First-principles data

8H-ZnS, -1.2% equibiaxial strain in (0001)
functional: r²SCAN
ε⊥ (normal to the (0001) plane): 0.755 %

3R-MoS₂, -2% equibiaxial strain in (0001)
functional: PBE+D3(BJ)
ε⊥ (normal to the (0001) plane): 1.085 %

hcp Ni (space group P6₃/mmc), -1.5% equibiaxial strain in (0001)
functional: GGA-PBEsol
ε⊥ (normal to the (0001) plane): 1.072 %

Zr2CN (space group R-3m), +0.5% biaxial strain in the (0001) plane
functional: GGA-PBE
ε⊥ (normal to the (0001) plane): -0.298 %

PbSi₄C₅ (space group R3m), -1.2% equibiaxial strain in (0001)
functional: GGA-PBE
ε⊥ (normal to the (0001) plane): 0.294 %

ScGaO3 (space group R32), +1% biaxial strain in the (0001) plane
functional: GGA-PBE
ε⊥ (normal to the (0001) plane): -0.847 %

Na6S5O (space group P31m), +3.6% biaxial strain in the (0001) plane
functional: GGA-PBEsol
ε⊥ (normal to the (0001) plane): 0.457 %

RhCo3Si4 (space group R3), +2.4% biaxial strain in the (0001) plane
functional: GGA-PBE
ε⊥ (normal to the (0001) plane): -1.743 %

Sn₇Si₅ (space group P3m1), -1% equibiaxial strain in (0001)
functional: GGA-PBE
ε⊥ (normal to the (0001) plane): 0.604 %

ordered Na₀.₅Li₀.₅Ta₀.₅Nb₀.₅O₃ (space group R3), +0.75% equibiaxial strain in (0001)
functional: GGA-PBEsol
ε⊥ (normal to the (0001) plane): -0.411 %

Cd4S3Se (space group R3m), +1% biaxial strain in the (0001) plane
functional: GGA-PBE
ε⊥ (normal to the (0001) plane): -0.820 %

Ga2PAs (space group P3m1), +1.5% biaxial strain in the (0001) plane
functional: r²SCAN
ε⊥ (normal to the (0001) plane): -0.597 %